Relaxed structures from a DFT study of these cases:
- an O vacancy with added N near the interface of amorphous Hf0.5Zr0.5O2 on amorphous SiO2
- an O vacancy near the interface of amorphous Hf0.5Zr0.5O2 on amorphous SiO2

They can include metastable forms and reference structures, such as a clean host or a free molecule. Learned potentials proposed many of the starting structures, and made any amorphous part.

A periodic cell (Hf20NO149Si35Zr20, charge +1), relaxed in HSE06:
225
Lattice="11 0 0 0 11 0 0 0 24.4819" pbc="T T T"
O 6.999 3.63 0.102
Hf 8.006 7.336 0.116
Si 7.971 2.321 0.189
Zr 3.246 10.711 0.281
O 0.693 8.625 0.467
O 1.14 3.254 0.561
Hf 4.299 7.566 0.913
O 7.024 1.198 0.957
O 9.282 2.756 1.075
Zr 10.578 4.65 1.134
O 6.217 7.997 1.249
O 1.531 0.202 1.342
Hf 10.754 10.223 1.276
O 8.673 5.753 1.369
O 8.996 8.66 1.458
Zr 7.275 10.044 1.54
O 3.953 0.817 1.905
O 3.396 9.23 1.95
O 9.075 0.117 2.042
Zr 2.213 2.09 2.062
O 0.549 5.932 2.343
O 4.197 3.287 2.435
O 3.379 6.669 2.47
Hf 5.661 1.885 2.686
O 0.227 1.651 3.026
O 7.373 2.934 2.978
Hf 7.812 4.929 3.044
O 0.208 9.059 2.99
O 5.843 10.766 2.983
Hf 9.261 1.893 3.117
O 9.768 4.131 3.204
Hf 1.678 7.633 3.312
O 1.721 3.61 3.38
O 7.58 9.176 3.401
O 5.882 5.435 3.515
Zr 9.355 8.268 3.549
Zr 3.888 4.947 3.572
Zr 3.729 10.436 3.573
O 2.579 1.028 3.973
O 8.248 6.595 4.141
Zr 0.323 5.023 4.34
O 8.261 0.597 4.461
O 2.186 5.99 4.618
O 10.953 7.133 4.59
O 2.799 8.739 4.567
O 5.375 1.65 4.66
Zr 6.73 10.148 4.946
Hf 1.107 2.053 4.952
O 9.961 2.402 5.255
O 3.873 3.871 5.291
O 7.486 4.38 5.347
O 4.711 10.158 5.319
O 0.284 0.214 5.548
Zr 6.575 6.237 5.547
O 6.219 8.208 5.541
O 9.236 8.961 5.498
O 4.501 6.316 5.625
O 1.245 3.891 5.818
O 10.071 5.266 5.97
Zr 9.27 0.456 6.196
Hf 4.237 8.319 6.227
Hf 4.433 2.194 6.321
Zr 8.892 3.717 6.524
Hf 2.759 5.201 6.549
Zr 9.967 7.294 6.466
O 2.355 1.515 6.647
O 7.402 10.681 6.821
O 8.045 6.647 7.042
Zr 1.227 10.52 7.149
O 0.434 8.501 7.195
O 8.399 1.905 7.279
O 2.824 9.364 7.392
O 5.899 2.858 7.576
O 4.756 0.618 7.704
O 1.047 5.851 7.696
O 3.412 3.73 7.813
O 3.355 6.818 7.766
O 10.386 10.921 7.953
O 5.103 8.709 8.059
Zr 6.757 1.018 8.339
O 0.344 3.058 8.289
O 5.818 5.72 8.266
O 8.969 4.324 8.49
Hf 1.667 7.669 8.616
Zr 2.116 2.309 8.69
O 2.097 0.287 8.899
Hf 7.789 6.05 9.022
Hf 4.039 10.235 9.031
O 9.823 6.718 9.12
Zr 10.973 4.751 9.204
Hf 5.168 3.918 9.294
Hf 4.844 7.22 9.465
O 6.123 10.492 9.599
O 8.512 1.056 9.727
O 3.754 2.322 9.826
O 3.162 8.43 9.79
O 0.445 9.042 9.842
O 6.861 7.601 9.851
Zr 10.198 10.811 9.929
O 6.185 2.242 10.139
O 6.999 4.577 10.202
O 1.119 6.393 10.22
N 3.964 5.353 10.46
Hf 8.14 2.916 10.575
O 1.486 3.848 10.589
O 9.105 9.273 10.777
O 0.175 1.137 10.914
O 9.937 3.865 10.907
Zr 10.444 7.624 10.88
Zr 7.071 9.405 10.98
O 5.093 8.564 11.278
O 4.029 10.93 11.325
O 4.269 4.314 11.485
O 8.814 6.562 11.622
Hf 4.275 2.017 11.709
Hf 2.269 5.503 11.807
Hf 0.316 2.804 11.956
Si 4.235 9.569 12.227
O 7.329 10.892 12.229
O 8.189 2.356 12.435
O 2.443 2.035 12.548
O 0.69 7.016 12.503
O 7.213 8.159 12.929
O 2.883 8.997 12.883
O 5.691 1.813 13.032
Si 7.207 1.24 13.106
Si 8.347 6.973 13.096
O 0.988 4.394 13.258
O 3.313 6.209 13.354
O 5.231 9.799 13.512
O 0.266 2.006 13.815
O 9.606 7.736 13.79
Si 1.779 1.518 13.979
Si 0.164 7.336 14.02
O 7.761 5.83 14.053
O 1.792 10.945 14.1
Si 6.227 8.698 14.166
Si 2.228 9.439 14.307
O 7.645 0.932 14.628
O 9.617 4.149 14.61
Si 4.296 6.189 14.614
O 5.42 7.381 14.579
O 0.908 8.603 14.62
Si 0.207 4.51 14.735
O 4.966 4.708 14.749
O 0.329 6.104 15.015
O 2.725 2.151 15.094
O 7.227 9.384 15.233
Si 8.319 4.881 15.255
O 3.229 9.308 15.55
O 7.157 3.893 15.8
Si 7.828 10.823 15.767
O 3.563 6.431 16.049
O 0.716 3.823 16.093
Si 5.55 3.922 16.051
O 4.97 2.425 16.28
O 9.367 10.836 16.292
Si 3.446 1.953 16.525
O 8.785 5.812 16.494
O 3.258 0.454 17.045
O 0.427 1.339 17.009
Si 3.454 9.868 17.045
O 6.996 0.189 17.094
Si 0.983 2.844 17.354
O 5.013 4.701 17.378
Si 10.101 0.562 17.549
Si 4.309 6.162 17.462
O 4.97 9.645 17.457
O 2.587 2.843 17.57
O 5.567 7.137 17.7
Si 8.961 5.739 18.096
O 2.548 9.058 18.1
Si 6.258 10.253 18.162
O 9.217 1.696 18.317
O 8.844 4.218 18.583
O 3.247 6.492 18.631
O 10.322 6.47 18.552
O 7.116 8.969 18.649
O 0.263 3.291 18.732
O 10.415 10.47 18.7
O 7.804 6.479 18.886
Si 6.576 7.465 18.905
Si 9.715 3.003 19.141
Si 2.666 7.897 19.228
O 5.948 0.136 19.468
O 1.228 7.636 19.826
Si 10.705 7.185 19.949
Si 9.873 10.128 20.191
O 5.907 7.223 20.35
O 9.855 8.521 20.311
O 3.618 8.413 20.449
O 8.394 10.705 20.479
Si 6.949 0.38 20.706
O 9.53 2.838 20.749
O 7.092 1.966 20.907
O 10.489 6.125 21.166
Si 4.672 7.542 21.325
O 10.86 10.84 21.269
Si 8.231 2.765 21.719
O 3.89 6.223 21.838
O 6.252 10.772 22.021
O 7.688 4.232 22.102
O 5.316 8.377 22.573
Si 0.384 0.287 22.719
O 0.957 1.821 22.705
Si 10.643 6.559 22.723
O 1.01 7.491 22.656
O 5.136 4.167 22.843
O 2.546 4.064 22.908
Si 3.821 5.096 23.014
O 8.461 1.991 23.147
O 1.684 10.245 23.057
O 9.384 7.406 23.224
Si 6.078 9.683 23.164
Si 6.631 4.566 23.289
Si 1.903 2.767 23.638
Si 1.548 8.641 23.61
O 6.748 6.096 23.704
O 10.789 5.344 23.794
O 7.465 9.333 23.935
O 10.393 10.985 23.929
O 3.114 8.587 24.025
O 3.003 1.768 24.304
O 3.876 5.888 24.416
O 5.203 10.285 24.401

A periodic cell (Hf20NO149Si35Zr20, charge +1), relaxed in HSE06:
225
Lattice="11 0 0 0 11 0 0 0 24.4819" pbc="T T T"
O 7.046 3.601 0.128
Hf 7.976 7.335 0.136
Si 8.047 2.299 0.172
Zr 3.249 10.648 0.258
O 0.747 8.539 0.54
O 1.13 3.26 0.596
O 7.09 1.144 0.869
Hf 4.308 7.507 0.928
O 9.348 2.752 1.059
Zr 10.555 4.66 1.15
O 8.677 5.723 1.295
O 6.215 8.002 1.273
Hf 10.768 10.131 1.334
O 1.527 0.121 1.413
O 9.011 8.616 1.506
Zr 7.389 10.07 1.58
O 3.964 0.777 1.872
O 3.538 9.229 1.873
O 9.142 0.137 2.078
Zr 2.209 2.038 2.058
O 4.137 3.235 2.359
O 0.486 5.902 2.458
O 3.292 6.654 2.469
Hf 5.674 1.857 2.553
O 7.397 2.859 2.852
Hf 7.696 4.857 2.901
O 5.95 10.812 2.933
O 0.293 1.695 3.062
O 0.172 8.97 3.096
Hf 9.332 1.945 3.17
O 9.714 4.152 3.195
O 5.753 5.432 3.326
Hf 1.627 7.53 3.381
O 1.785 3.631 3.455
Zr 3.736 4.868 3.484
O 7.707 9.252 3.495
Zr 3.747 10.421 3.521
Zr 9.353 8.162 3.665
O 2.621 1.031 3.963
O 8.153 6.548 3.972
O 8.386 0.649 4.527
Zr 0.197 4.942 4.488
O 2.817 8.751 4.49
O 5.461 1.758 4.551
O 2.131 5.959 4.657
O 10.902 6.991 4.763
Hf 1.21 2.11 4.987
O 7.359 4.359 5.025
Zr 6.831 10.224 4.997
O 10.033 2.561 5.231
O 4.828 10.208 5.173
O 3.942 4.032 5.324
Zr 6.464 6.291 5.296
O 4.486 6.432 5.643
O 6.287 8.261 5.558
O 0.349 0.344 5.681
O 9.196 8.684 5.686
O 1.274 3.953 5.928
Hf 4.621 2.343 6.206
Hf 4.249 8.471 6.195
Zr 9.357 0.76 6.277
O 9.96 5.196 6.337
O 2.622 1.797 6.573
Zr 8.358 4.021 6.647
Hf 2.801 5.35 6.579
Zr 10.055 7.273 6.737
O 7.555 10.817 6.846
O 3.031 9.939 7.019
O 7.511 5.981 7.089
Zr 1.131 10.32 7.177
O 0.635 8.366 7.326
O 8.43 2.134 7.352
O 5.034 0.767 7.459
O 6.044 3.119 7.555
O 3.223 7.136 7.627
O 1.084 5.817 7.816
O 3.478 3.949 7.987
O 5.095 8.927 7.975
O 10.237 10.81 7.978
Zr 6.837 1.105 8.351
Zr 2.193 2.373 8.512
O 0.36 2.993 8.547
O 1.844 0.363 8.766
O 8.714 4.299 8.779
O 5.46 5.808 8.805
O 9.563 6.834 8.836
Hf 3.947 10.61 8.815
Zr 10.695 4.78 8.988
Hf 1.692 7.48 9.012
Hf 7.534 6.08 9.227
Hf 5.124 3.874 9.356
Hf 4.708 7.606 9.431
O 3.047 8.946 9.529
O 3.818 1.751 9.621
O 6.032 10.633 9.62
O 8.544 1.113 9.799
O 6.782 7.823 9.781
O 0.364 8.876 9.964
Zr 10.137 10.795 9.972
O 6.23 2.287 10.097
O 0.591 6.102 10.316
O 3.097 6.556 10.281
O 6.831 4.596 10.451
Hf 8.175 3.009 10.628
O 2.138 3.619 10.645
O 8.987 9.295 10.785
O 10.144 3.748 10.868
Zr 10.294 7.593 11.004
Zr 6.949 9.526 10.988
N 3.566 3.893 11.141
O 0.092 0.967 11.172
O 8.547 6.444 11.387
O 4.962 8.536 11.358
O 3.959 10.857 11.487
Hf 4.204 1.841 11.689
Hf 2.327 5.59 11.835
Hf 0.557 2.732 11.874
O 7.266 10.952 12.285
O 0.854 7.156 12.45
Si 4.139 9.52 12.362
O 8.105 2.446 12.483
O 2.408 1.819 12.662
Si 8.225 6.867 12.92
O 7.155 8.105 12.891
O 5.614 1.859 13.024
Si 7.144 1.315 13.138
O 0.989 4.444 13.078
O 2.763 9.073 13.066
O 3.46 6.214 13.325
O 9.642 7.627 13.297
O 5.198 9.712 13.607
O 0.342 2.34 13.939
Si 0.152 7.246 13.912
O 7.806 5.765 13.981
Si 1.702 1.457 14.108
Si 6.266 8.66 14.201
O 1.287 10.922 14.184
Si 1.969 9.49 14.422
O 9.543 3.977 14.612
Si 0.16 4.271 14.57
O 7.59 0.979 14.656
Si 4.345 6.182 14.658
O 5.517 7.33 14.695
O 0.762 8.475 14.725
O 4.944 4.676 14.79
O 0.123 5.941 14.79
O 2.768 1.869 15.203
Si 8.326 4.83 15.232
O 7.337 9.378 15.175
O 2.977 9.547 15.659
Si 7.876 10.836 15.741
O 7.136 3.905 15.825
O 0.768 3.877 16.026
O 3.54 6.449 16.048
Si 5.54 3.916 16.103
O 9.428 10.885 16.235
O 4.968 2.421 16.366
O 8.802 5.811 16.427
Si 3.458 1.932 16.666
O 0.455 1.409 16.974
O 7.081 0.139 17.098
Si 3.424 9.937 17.152
Si 0.983 2.93 17.314
O 4.993 9.695 17.293
O 3.281 0.518 17.395
O 5.004 4.733 17.405
Si 10.139 0.61 17.513
Si 4.239 6.162 17.49
O 2.582 2.948 17.564
O 5.432 7.194 17.785
Si 8.942 5.762 18.038
Si 6.235 10.26 18.127
O 2.62 9.042 18.208
O 9.23 1.736 18.257
O 8.796 4.247 18.543
O 10.294 6.485 18.535
O 3.144 6.427 18.644
O 0.232 3.374 18.677
O 7.009 8.975 18.727
O 10.491 10.532 18.671
O 7.759 6.513 18.766
Si 6.513 7.455 18.94
Si 9.692 3.047 19.093
Si 2.657 7.845 19.295
O 5.926 0.206 19.392
Si 10.666 7.2 19.939
O 1.196 7.641 19.86
Si 9.894 10.163 20.142
O 9.822 8.555 20.238
O 8.425 10.791 20.328
O 5.928 7.117 20.401
O 3.636 8.31 20.51
Si 6.959 0.388 20.623
O 9.502 2.869 20.697
O 7.071 1.96 20.932
O 10.422 6.151 21.159
O 10.839 10.808 21.298
Si 4.701 7.455 21.388
Si 8.23 2.773 21.702
O 3.912 6.144 21.9
O 6.339 10.632 21.886
O 7.667 4.228 22.113
O 5.363 8.307 22.612
Si 10.596 6.554 22.725
O 0.963 7.48 22.662
Si 0.352 0.225 22.764
O 0.896 1.772 22.762
O 2.531 3.998 22.918
O 5.135 4.086 22.915
O 8.531 2.008 23.12
Si 3.814 5.013 23.07
Si 6.095 9.671 23.122
O 1.663 10.188 23.098
O 9.341 7.407 23.226
Si 6.628 4.534 23.323
Si 1.55 8.575 23.646
Si 1.855 2.732 23.672
O 10.774 5.342 23.793
O 6.71 6.063 23.754
O 3.127 8.501 24.008
O 7.443 9.354 23.979
O 10.377 10.878 23.977
O 5.132 10.394 24.194
O 2.938 1.724 24.344
O 3.851 5.795 24.476

A periodic cell (Hf20NO149Si35Zr20, net moment 1 μB), relaxed in HSE06:
225
Lattice="11 0 0 0 11 0 0 0 24.4819" pbc="T T T"
O 7.043 3.659 0.086
Hf 8.02 7.351 0.144
Si 8.029 2.36 0.189
Zr 3.267 10.723 0.283
O 0.768 8.624 0.47
O 1.176 3.278 0.574
O 7.076 1.222 0.917
Hf 4.319 7.571 0.953
O 9.333 2.8 1.082
Zr 10.606 4.681 1.16
O 6.238 8.001 1.258
Hf 10.79 10.212 1.258
O 1.544 0.223 1.35
O 8.705 5.769 1.375
O 9.043 8.688 1.446
Zr 7.337 10.096 1.531
O 3.957 0.846 1.902
O 3.433 9.252 1.92
O 9.143 0.166 2.012
Zr 2.234 2.125 2.097
O 4.207 3.305 2.44
O 0.585 5.943 2.372
O 3.391 6.688 2.512
Hf 5.686 1.912 2.659
O 7.414 2.94 2.941
O 5.876 10.808 2.916
O 0.235 9.069 2.991
O 0.294 1.711 3.069
Hf 9.326 1.93 3.129
Hf 7.827 4.924 3.059
O 9.804 4.168 3.227
Hf 1.674 7.622 3.347
O 1.807 3.676 3.426
O 7.643 9.238 3.385
O 5.886 5.438 3.487
Zr 9.388 8.277 3.544
Zr 3.856 4.942 3.614
Zr 3.704 10.468 3.551
O 2.6 1.075 3.985
O 8.254 6.64 4.1
O 8.305 0.629 4.418
Zr 0.348 5.037 4.408
O 5.437 1.702 4.622
O 10.935 7.12 4.602
O 2.763 8.8 4.551
O 2.198 6.024 4.681
Zr 6.715 10.221 4.887
Hf 1.173 2.069 5.048
O 10.026 2.442 5.242
O 4.717 10.233 5.228
O 7.565 4.432 5.281
O 3.939 3.942 5.367
Zr 6.555 6.321 5.435
O 6.19 8.277 5.428
O 9.324 8.975 5.486
O 0.354 0.249 5.694
O 4.544 6.358 5.66
O 1.301 3.947 5.867
O 10.13 5.311 6.116
Zr 9.297 0.427 6.165
Hf 4.195 8.432 6.218
Hf 4.527 2.228 6.323
Zr 8.901 3.708 6.528
Zr 9.898 7.309 6.528
O 2.514 1.714 6.656
Hf 2.819 5.241 6.651
O 7.401 10.683 6.741
O 7.918 6.647 7.028
O 8.456 1.875 7.238
O 2.951 9.852 7.242
Zr 1.011 10.132 7.199
O 0.586 8.114 7.283
O 4.978 0.633 7.543
O 6.032 2.911 7.56
O 3.201 7.087 7.561
O 9.985 10.404 7.824
O 3.505 3.764 7.99
O 5.144 8.79 7.966
O 1.282 5.551 8.053
O 0.122 2.992 8.165
Zr 6.857 0.985 8.291
O 8.82 4.29 8.475
O 5.648 5.765 8.463
Zr 1.935 2.297 8.581
O 1.184 0.379 8.764
Hf 7.709 6.046 8.997
Hf 1.746 7.386 9.021
Hf 4.056 10.466 8.968
O 9.718 6.633 9.073
Hf 5.239 3.884 9.238
Zr 10.82 4.658 9.215
Hf 4.833 7.462 9.424
O 3.518 1.443 9.604
O 3.154 8.764 9.622
O 6.089 10.487 9.638
O 8.511 1.074 9.714
O 0.439 8.886 9.804
Zr 10.253 10.752 9.812
O 6.9 7.64 9.863
O 6.098 2.18 10.09
O 6.976 4.554 10.245
O 3.29 6.311 10.154
O 1.483 3.597 10.402
O 0.795 6.164 10.527
Hf 8.069 2.85 10.654
O 9.056 9.312 10.73
O 9.892 3.725 10.913
Zr 10.303 7.616 10.94
N 3.995 3.834 11.041
Zr 7.05 9.404 11.036
O 10.942 0.973 11.135
O 5.063 8.406 11.357
O 3.917 10.696 11.392
Hf 4.2 1.751 11.551
Hf 2.468 5.221 11.608
Hf 0.324 2.687 11.943
O 8.8 6.594 11.866
Si 4.151 9.381 12.293
O 7.28 10.887 12.279
O 2.387 1.923 12.48
O 7.979 2.388 12.525
O 0.342 7.637 12.614
O 5.507 1.699 12.999
O 7.184 8.19 13.037
O 0.947 4.405 13.112
O 2.856 8.777 13.052
Si 7.044 1.217 13.153
O 3.426 5.946 13.197
Si 8.285 6.995 13.321
O 5.156 9.75 13.544
O 0.293 1.983 13.838
Si 1.796 1.454 13.951
O 1.845 10.881 14.092
O 7.623 5.796 14.165
Si 10.998 7.524 14.174
Si 6.138 8.676 14.233
O 9.39 7.714 14.267
Si 2.2 9.372 14.424
O 9.598 4.181 14.484
Si 4.297 6.064 14.539
Si 0.195 4.56 14.589
O 5.341 7.325 14.555
O 7.454 0.924 14.686
O 5.023 4.623 14.752
O 0.377 6.136 14.876
O 0.851 8.661 14.92
O 2.759 2.119 15.038
Si 8.316 4.811 15.257
O 7.063 9.382 15.357
O 3.249 9.305 15.646
Si 7.678 10.835 15.833
O 7.183 3.811 15.862
O 3.503 6.316 15.947
O 0.689 3.861 15.96
Si 5.571 3.884 16.089
O 9.227 10.873 16.331
O 4.939 2.414 16.358
Si 3.395 1.967 16.509
O 8.894 5.665 16.5
O 0.325 1.4 16.942
O 3.14 0.491 17.074
Si 3.353 9.909 17.134
O 6.858 0.235 17.157
Si 0.907 2.909 17.24
O 5.037 4.74 17.373
Si 4.268 6.175 17.373
Si 10.029 0.612 17.537
O 2.506 2.896 17.494
O 5.485 7.218 17.585
O 4.817 9.722 17.707
Si 8.936 5.726 18.102
O 2.397 9.086 18.137
O 9.168 1.744 18.337
Si 6.169 10.319 18.27
O 3.204 6.521 18.538
O 0.19 3.391 18.612
O 10.281 6.464 18.588
O 8.744 4.262 18.73
O 7.741 6.554 18.709
O 7.03 9.016 18.689
O 10.406 10.53 18.682
Si 6.491 7.497 18.813
Si 9.693 3.049 19.146
Si 2.622 7.889 19.211
O 5.95 0.215 19.579
O 1.226 7.552 19.863
Si 10.684 7.183 19.972
O 5.842 7.151 20.25
Si 9.904 10.164 20.181
O 9.882 8.557 20.293
O 3.599 8.404 20.412
O 8.429 10.738 20.495
Si 7.009 0.452 20.763
O 9.626 2.864 20.764
O 7.182 2.037 20.919
O 10.443 6.147 21.202
O 10.918 10.858 21.248
Si 4.676 7.555 21.281
Si 8.326 2.824 21.734
O 3.905 6.261 21.87
O 7.763 4.286 22.11
O 6.346 10.886 22.107
O 5.383 8.452 22.447
O 1.026 7.505 22.648
Si 0.43 0.291 22.71
O 0.989 1.831 22.718
Si 10.652 6.587 22.75
O 5.183 4.201 22.821
O 2.588 4.076 22.919
Si 3.859 5.115 23.03
O 1.731 10.248 23.052
O 8.556 2.046 23.155
Si 6.11 9.716 23.156
Si 6.676 4.601 23.277
O 9.41 7.446 23.26
Si 1.605 8.636 23.602
Si 1.936 2.782 23.654
O 6.771 6.131 23.689
O 10.817 5.371 23.814
O 7.48 9.34 23.944
O 10.428 10.961 23.901
O 3.174 8.569 23.998
O 3.036 1.777 24.299
O 3.918 5.885 24.443
O 5.21 10.293 24.38

A periodic cell (Hf20NO149Si35Zr20, charge -1), relaxed in HSE06:
225
Lattice="11 0 0 0 11 0 0 0 24.4819" pbc="T T T"
O 7.045 3.654 0.08
Si 8.03 2.354 0.193
Hf 8.02 7.347 0.158
Zr 3.27 10.727 0.294
O 0.766 8.622 0.469
O 1.178 3.275 0.57
O 7.079 1.214 0.912
Hf 4.314 7.571 0.962
O 9.335 2.796 1.082
Zr 10.603 4.678 1.165
O 1.537 0.226 1.338
O 6.235 7.995 1.258
Hf 10.789 10.209 1.262
O 8.704 5.759 1.371
O 9.041 8.685 1.45
Zr 7.34 10.1 1.541
O 3.952 0.846 1.91
O 3.439 9.258 1.918
O 9.146 0.165 2.011
Zr 2.23 2.128 2.11
O 4.204 3.3 2.441
O 0.579 5.943 2.364
O 3.383 6.692 2.511
Hf 5.679 1.912 2.693
O 7.415 2.93 2.938
O 5.871 10.808 2.92
O 0.234 9.073 2.992
O 0.296 1.706 3.071
Hf 9.329 1.927 3.141
Hf 7.824 4.916 3.069
O 9.806 4.162 3.223
O 1.808 3.688 3.406
Hf 1.666 7.62 3.358
O 7.642 9.245 3.388
O 5.882 5.43 3.476
Zr 3.848 4.938 3.617
Zr 9.387 8.281 3.562
Zr 3.696 10.466 3.564
O 2.586 1.069 3.984
O 8.246 6.645 4.083
O 8.306 0.624 4.417
Zr 0.348 5.034 4.408
O 2.758 8.802 4.548
O 5.426 1.707 4.644
O 10.934 7.119 4.598
O 2.196 6.024 4.677
Zr 6.702 10.224 4.896
Hf 1.168 2.05 5.074
O 10.03 2.43 5.235
O 4.705 10.235 5.239
O 7.581 4.434 5.266
O 3.934 3.936 5.351
Zr 6.554 6.324 5.434
O 6.179 8.277 5.414
O 9.317 8.966 5.495
O 0.354 0.232 5.721
O 4.546 6.352 5.656
O 1.302 3.942 5.85
O 10.128 5.312 6.108
Zr 9.291 0.404 6.174
Hf 4.188 8.431 6.236
Hf 4.524 2.249 6.377
Zr 8.91 3.697 6.533
Zr 9.896 7.299 6.556
O 2.502 1.708 6.665
Hf 2.821 5.231 6.653
O 7.387 10.685 6.735
O 7.904 6.65 7.015
O 8.462 1.864 7.232
Zr 0.996 10.125 7.25
O 0.59 8.102 7.276
O 2.937 9.848 7.281
O 3.183 7.087 7.533
O 4.972 0.625 7.553
O 6.037 2.908 7.578
O 9.95 10.371 7.829
O 3.515 3.745 7.963
O 1.286 5.537 8.042
O 5.152 8.766 7.965
O 0.104 3.011 8.11
Zr 6.846 1.012 8.294
O 8.82 4.3 8.451
O 5.649 5.777 8.479
Zr 1.917 2.309 8.599
O 1.102 0.417 8.78
Hf 7.699 6.035 8.989
O 9.714 6.644 9.028
Hf 1.759 7.371 9.022
Hf 4.076 10.463 9.01
Zr 10.814 4.652 9.21
Hf 5.198 3.915 9.34
Hf 4.854 7.461 9.446
O 3.47 1.394 9.588
O 3.171 8.744 9.639
O 6.114 10.475 9.626
O 8.506 1.082 9.713
O 0.451 8.892 9.772
Zr 10.227 10.771 9.821
O 6.92 7.633 9.88
O 6.086 2.163 10.086
O 3.315 6.273 10.105
O 7.009 4.556 10.25
O 1.4 3.566 10.363
O 0.8 6.165 10.505
Hf 8.039 2.843 10.684
O 9.063 9.307 10.726
O 9.854 3.725 10.913
Zr 10.328 7.612 10.917
Zr 7.064 9.408 11.036
N 4.077 3.827 11.05
O 10.884 0.958 11.19
O 5.084 8.408 11.371
O 3.955 10.706 11.367
Hf 4.192 1.844 11.527
Hf 2.608 5.102 11.557
Hf 0.289 2.695 11.946
O 8.834 6.6 11.878
Si 4.169 9.407 12.285
O 7.284 10.891 12.283
O 2.359 1.931 12.462
O 7.938 2.396 12.556
O 0.326 7.715 12.604
O 5.469 1.671 13.021
O 7.203 8.194 13.044
O 2.87 8.805 13.043
O 0.962 4.378 13.108
Si 7.002 1.21 13.162
O 3.419 5.958 13.191
Si 8.308 7.004 13.325
O 5.169 9.753 13.551
O 0.279 1.977 13.85
Si 1.789 1.466 13.937
O 1.863 10.897 14.117
O 7.636 5.805 14.166
Si 0.012 7.542 14.161
Si 6.144 8.672 14.23
O 9.402 7.716 14.29
Si 2.216 9.383 14.418
O 9.61 4.185 14.477
Si 4.293 6.066 14.517
Si 0.212 4.563 14.568
O 5.348 7.322 14.554
O 7.434 0.916 14.694
O 5.026 4.629 14.745
O 0.395 6.142 14.838
O 0.873 8.663 14.925
O 2.751 2.146 15.024
Si 8.326 4.811 15.247
O 7.062 9.371 15.37
O 3.265 9.3 15.645
Si 7.671 10.829 15.834
O 7.19 3.815 15.857
O 3.505 6.317 15.935
O 0.687 3.883 15.963
Si 5.575 3.89 16.076
O 9.222 10.874 16.334
O 4.938 2.423 16.353
Si 3.392 1.977 16.489
O 8.907 5.655 16.5
O 0.319 1.41 16.938
O 3.142 0.496 17.051
Si 3.354 9.915 17.125
O 6.859 0.231 17.166
Si 0.906 2.918 17.23
O 5.046 4.748 17.366
Si 4.27 6.18 17.357
Si 10.027 0.619 17.532
O 2.505 2.896 17.488
O 5.481 7.229 17.58
O 4.809 9.732 17.727
Si 8.938 5.726 18.099
O 2.394 9.094 18.132
O 9.168 1.749 18.34
Si 6.168 10.321 18.279
O 3.205 6.525 18.524
O 0.192 3.396 18.609
O 10.278 6.469 18.591
O 8.746 4.267 18.741
O 7.737 6.554 18.697
O 7.025 9.016 18.7
O 10.411 10.539 18.679
Si 6.487 7.496 18.809
Si 9.698 3.053 19.147
Si 2.625 7.892 19.199
O 5.955 0.22 19.587
O 1.23 7.55 19.856
Si 10.688 7.186 19.974
O 5.84 7.141 20.244
Si 9.912 10.171 20.178
O 9.89 8.564 20.29
O 3.602 8.402 20.403
O 8.436 10.742 20.492
Si 7.018 0.454 20.767
O 9.634 2.865 20.766
O 7.19 2.039 20.921
O 10.443 6.153 21.203
O 10.925 10.864 21.245
Si 4.677 7.553 21.277
Si 8.334 2.826 21.738
O 3.904 6.262 21.869
O 7.769 4.288 22.108
O 6.359 10.886 22.11
O 5.385 8.457 22.434
O 1.023 7.508 22.647
Si 0.434 0.288 22.713
O 0.992 1.828 22.718
O 5.188 4.204 22.814
Si 10.65 6.588 22.756
O 2.593 4.073 22.917
Si 3.862 5.115 23.031
O 1.734 10.245 23.048
O 8.562 2.047 23.156
Si 6.114 9.714 23.157
Si 6.681 4.601 23.277
O 9.406 7.445 23.264
Si 1.607 8.636 23.605
Si 1.942 2.778 23.657
O 6.774 6.132 23.685
O 10.819 5.369 23.811
O 7.479 9.335 23.948
O 10.426 10.953 23.896
O 3.174 8.563 23.998
O 3.046 1.775 24.289
O 3.921 5.883 24.442
O 5.206 10.293 24.37
